Calculated properties

When an O vacancy near the interface of HfSiO4 on Si(001) (0.7 Å into the amorphous HfSiO4 from interface 2, the lower (001) face of Si against HfSiO4, at a site bonded to 2 Hf + 1 Si) is calculated with HSE06 (remark: one site in one model; a metastable level; not converged with the cell's size; a lower structure may be missing; this method missed its lab check; includes rebonding), the vertical level above valence band of Si (charge +2 to +1) is 0.81 eV, the relaxation energy after the vertical transition (charge +2 to +1) is 0.66 eV and the mass-weighted displacement ΔQ between the charge states (+2/+1) is 6.3 amu^½ Å. We ran HSE06 on V_Si near the Al2O3/Si(001) interface (8.6 Å into the silicon beneath its Al2O3-covered top (001) surface (interface 1), position bonded to 4 Si) (remark: one site in one model; the defect moves or rebonds away from this site; this method missed its lab check; includes rebonding) and found that its vertical level above valence band of Si (charge -1 to -2) is 1.36 eV, its relaxation energy after the vertical transition (charge -1 to -2) is 0.31 eV, its vertical level above valence band of Si (charge -2 to -1) is 0.81 eV, its relaxation energy after the vertical transition (charge -2 to -1) is 0.25 eV and its mass-weighted displacement ΔQ between the charge states (-1/-2) is 3.5 amu^½ Å. We ran HSE06 on an O vacancy near the interface of ZrO2/SiO2 on Si(001) (0.1 Å into the amorphous SiO2 from interface 3, the second interface of SiO2 with ZrO2, at a site bonded to 3 Zr) (remark: one site in one model; this method missed its lab check) and found that its vertical level above valence band of Si (charge +1 to 0) is 1.28 eV, its relaxation energy after the vertical transition (charge +1 to 0) is 0.86 eV and its mass-weighted displacement ΔQ between the charge states (+1/0) is 3.2 amu^½ Å. We ran HSE06 on interstitial Si near the interface of Si4O5N2 on Si(001) (interface 1, 1.6 Å deep in Si, 5 bonded Si neighbours when charged +2, 4 when charged -1) (remark: one site in one model; the defect moves or rebonds away from this site; this method missed its lab check) and found that its vertical level above valence band of Si (charge +1 to 0) is 0.57 eV, its relaxation energy after the vertical transition (charge +1 to 0) is 0.22 eV, its vertical level above valence band of Si (charge 0 to +1) is 0.11 eV, its relaxation energy after the vertical transition (charge 0 to +1) is 0.24 eV and its mass-weighted displacement ΔQ between the charge states (+1/0) is 2.3 amu^½ Å. We ran HSE06 on V_Si near the HfO2/Si(001) interface (3.0 Å into the Si from interface 2, the lower (001) face of Si against HfO2, at a site bonded to 4 Si) (remark: one site in one model; a broken-symmetry spin state; this method missed its lab check) and found that its vertical level above valence band of Si (charge 0 to -1) is 1.05 eV, its relaxation energy after the vertical transition (charge 0 to -1) is 0.31 eV, its vertical level above valence band of Si (charge -1 to 0) is 0.46 eV, its relaxation energy after the vertical transition (charge -1 to 0) is 0.28 eV and its mass-weighted displacement ΔQ between the charge states (0/-1) is 3.0 amu^½ Å. We ran HSE06 on interstitial H near the interface of nitrided SiO2 on Si(110) (interface 1, 9.4 Å deep in Si, 2 bonded Si neighbours when charged +1, 1 when charged -1) (remark: one site in one model; a metastable level; this method missed its lab check) and found that its vertical level above valence band of Si (charge +1 to 0) is 0.98 eV, its relaxation energy after the vertical transition (charge +1 to 0) is 0.06 eV, its vertical level above valence band of Si (charge 0 to +1) is 0.85 eV, its relaxation energy after the vertical transition (charge 0 to +1) is 0.06 eV and its mass-weighted displacement ΔQ between the charge states (+1/0) is 1.1 amu^½ Å.